First-principles data

[HSE06 on r²SCAN geometries] amorphous In-Ga-Zn oxide (In:Ga:Zn = 2:2:1), O atom (bonded to 1 In and 2 Ga at 1.87 to 2.33 Å), defect-free, quenched sample 3 (remark: such values missed their lab check; a learned potential made the glass): ¹⁷O quadrupole coupling constant (C_Q) = 3.92 MHz
[r²SCAN ΔSCF on r²SCAN+rVV10 geometries] bare, unpassivated (-111) surface of the monoclinic polymorph of ZrO2, Cl atom (in Cl4Si2; bonded to Si; Cl-Si 2.03 Å; one of 2 alike) of reacted Si2Cl6 (split into Cl4Si2 (on O and Zr) and 2 × Cl (on Zr)), coverage 0.75 × 10¹⁴ cm⁻² (remark: its lab check passed, but had no case like this; other products may be lower): BE(Cl 2p3/2) relative to E_vac of the surface prior to adsorption (single-line experimental calibration) = 205.43 eV
[ωB97M-V//r²SCAN+rVV10] hydroxylated HfO2 (monoclinic) (-111), 2.3 terminal + 2.3 bridging OH/nm^2, reaction O-H* + O-Hf(OH)3* → (O)2Hf(OH)2* + H2O (condensation; following O-H* + HfCl4 → O-HfCl3* + HCl and then O-HfCl3* + H2O → O-HfCl2(OH)* + HCl and then O-HfCl2(OH)* + H2O → O-HfCl(OH)2* + HCl and then O-HfCl(OH)2* + H2O → O-Hf(OH)3* + HCl; the grafted Hf is bonded to two O and one OH of the surface), 1.31 nm² surface cell (remark: not checked against measurements): Ea = 1.10 eV, activation energy of the reverse reaction starting from the adsorbed products = 0.21 eV, overall energy barrier including desorption (largest rise from any state to a later one) = 2.12 eV
[r2SCAN meta-GGA] aluminum nitride (space group No. 186), WZ phase, relaxed shear along [1-100] on (0001), constant P = −2 GPa, τ and γ referenced to the hydrostatic state: frequency of the softest non-translational phonon mode in a small supercell under 28% shear strain (negative values denote imaginary modes) = 2.56 THz